Computed values

A (001) film of Ti5Ru6As (about 13 Å thick (on the ordered crystal's own axes), with Hf for the outermost Ti) was studied in HSE, where its work function φ equals 4.4 eV.
monoclinic Sr₂GaGeN (P2₁/m, No. 11) was studied in GGA-PBEsol, where its average volume per atom equals 23 Å³/atom.
tetragonal HfCo₂B₂ (I4/mmm, No. 139) was studied in mBEEF, where its electronic density of states near the Fermi level (within about 0.2 eV) equals 0.324 states/eV per atom.
Tin-site cobalt (Co_Sn) in NaCl-type tin telluride (1-in-16 replacement) was studied in LC-ωPBE, where its net magnetic moment of the simulation cell (spin only) equals 3 Bohr magnetons and its maximum spin magnetic moment on a single atom equals 2.583 Bohr magnetons.
Aluminum-site lead (Pb_Al) (next to 6 Al, 2 Cu, 4 Ni and 2 Pt) in orthorhombic PtNi₂Cu₃Al₆ (Fmm2, No. 42) (1-in-12 replacement) was studied in HSE, where its electronic density of states near the Fermi level (within about 0.4 eV) equals 0.183 states/eV per atom.
A neutral oxygen interstitial (Oᵢ) in tetragonal TiW₇ (P4/mmm, No. 123) (32-atom cell, Ti-rich growth conditions) was studied in r²SCAN, where its E_form equals -0.3 eV.
Within r²SCAN, L12 TaRh₃(1 1 1) (Pm3̄m, No. 221) (13.3 Å slab) is found to have an average nearest-neighbor distance of 2.637 Å, an extent of the slab's atomic coordinates along the surface normal of 11.09 Å and a minimum interatomic distance of 2.603 Å.
rhombohedral NiAgCu₄Al₂(112̄0) (R3m, No. 160) (6.2 Å slab) was studied in r2SCAN+rVV10, where its work function φ equals 4.8 eV.
Within WC, tetragonal AuAlS₂(1 0 1) (P4₂/m, No. 84) (8.3 Å slab) is found to have a valence band maximum below the vacuum level of 6.0 eV.
rhombohedral Bi₂AsSe(101̄0) (R3̄m, No. 166) (10.6 Å slab) was studied in r²SCAN, where its surface energy equals 0.2 J/m2.
Within GGA-PBEsol, gallium-site mercury (Hg_Ga) (next to 1 Se and 3 Te) in monoclinic Ga₂SeTe₂ (Cm, No. 8) (1-in-12 replacement) is found to have an electronic density of states near the Fermi level (within about 0.4 eV) of 0.128 states/eV per atom.
Within r²SCAN, a neutral tellurium vacancy defect (Vac_Te) (site 1 of 2) in rhombohedral Y₈SbAs₃Te₄ (R3̄m, No. 166) (32-atom host supercell) is found to have an electronic density of states near the Fermi level (within about 0.4 eV) of 0.394 states/eV per atom.